First-principles data

When Cd$_{2}$MgS$_{3}$TeZn (Pm) is calculated with HLE17, the electron effective mass is 0.24 m0.